Simulation summary

| compound | space group | system | theory | remark | result |
|---|---|---|---|---|---|
| the aqueous cleavage of the Sn-O bond of Sn(OH)3-OSn(OH)3 (a cluster model of SnO2) by HF | - | 3 further explicit waters, etchant at 1 mol/L, a path on which the metal first binds the new group | r2SCAN-D4/SMD//B3LYP-D4 | this method missed its lab check; includes the metal's uptake of water; the metal may hold too few waters; forms with a further bridge, which can be much lower, were left out | Gibbs energy of the reactant complex relative to the separated reactants (25 °C) -85.5 kJ/mol; Gibbs energy of the first transition state relative to the separated reactants (Sn-F forms and 2 H transfers, 25 °C) -63.9 kJ/mol; Gibbs energy of the intermediate relative to the separated reactants (with the bond whole and a new group other than water on the metal, 25 °C) -124.1 kJ/mol; Gibbs energy of the second transition state relative to the separated reactants (Sn-O breaks, 25 °C) -75.7 kJ/mol; Gibbs energy of the product complex relative to the separated reactants (25 °C) -95.1 kJ/mol |
| InP | #216 | As on P's site at the antiphase boundary on (110), with an in-plane translation away from the ideal structure, q = 0 | HSE06 on r2SCAN geometries | not checked against measurements; the reference site may not be converged | segregation energy (on the site nearest the fault plane, negative if bound) 0.023 eV; segregation energy (on the lowest site near the fault, negative if bound) 0.019 eV |
| gaseous Mo(MeCp)(CO)2(NO) | - | name: dicarbonyl(methylcyclopentadienyl)(nitrosyl)molybdenum | binary-encounter-Bethe (BEB) theory on Hartree-Fock orbitals with an ωB97M-V threshold | not checked against measurements; its ionization threshold is unsure; Hartree-Fock's electronic state may differ from DFT's | electron-impact ionization rate coefficient (Maxwellian electrons, kT = 2 eV) 1.3e-15 m³/s; electron-impact ionization rate coefficient (Maxwellian electrons, kT = 3 eV) 7.4e-15 m³/s; electron-impact ionization rate coefficient (Maxwellian electrons, kT = 5 eV) 3.8e-14 m³/s; electron-impact ionization rate coefficient (Maxwellian electrons, kT = 10 eV) 1.8e-13 m³/s |
| bare 4H-SiC(11-20) | - | recoil ejection of C from the surface, PKA: outermost C with 3 C–Si bonds to the surface, direction: outward normal, cell: 1.07 nm², temperature: 0 K | r2SCAN meta-GGA | not checked against measurements | frozen-atom removal energy (to take neutral C far away with every atom frozen) 9.20 eV |
| bare α-Al2O3(1-102) | - | recoil ejection of O from the surface, outermost O atom with 3 O-Al bonds to the surface, 11.69 eV recoil along the outward surface normal, 1.22 nm² cell, 0 K, single trajectory | r2SCAN molecular dynamics | - | force pulling the O back (at 58.03 fs) 0.51 eV/Å; force pulling the O back (at 73.91 fs) 0.28 eV/Å |
| Pt(111)/w-Al₀.₆₇Sc₀.₃₃N(0001)/Pt(111) capacitor in short circuit | - | sharp-interface monodomain model, 6 cation planes, ordered supercell with zigzag minority-cation chains, Pt (fcc, Fm-3m) strained to the film's in-plane cell | RPBE on r2SCAN+rVV10 geometries | the same calculation in HSE06 missed its lab check; the film is so thin that its interfaces distort its middle | electron barrier (interface that the polarization points away from) 1.77 eV; electron barrier (interface that the polarization points toward) 1.96 eV; hole barrier (interface that the polarization points away from) 1.24 eV; hole barrier (interface that the polarization points toward) 1.05 eV |
| scission of chemisorbed Ru(PF₃)₄ into adsorbed Ru(PF₃)₃ and adsorbed PF₃ on CsCl-type RuSi(110) with Ru/Si termination | - | - | RPBE//rev-vdW-DF2 | this method puts whole depositions too far uphill | reaction energy (each species adsorbed separately) -2.06 eV |
| monoclinic As2Se3 | P21/c | Ga on As's site, on the 4e site with 3 Se neighbours at a mean 2.42 Å | r2SCAN+rVV10 | - | distance from the Ga atom to its nearest neighbour, Se (charge 0) 2.38 Å; displacement of the Ga atom from the lattice site (charge 0) 0.53 Å; distance from the Ga atom to its nearest neighbour, Se (charge -2) 2.60 Å; displacement of the Ga atom from the lattice site (charge -2) 0.25 Å |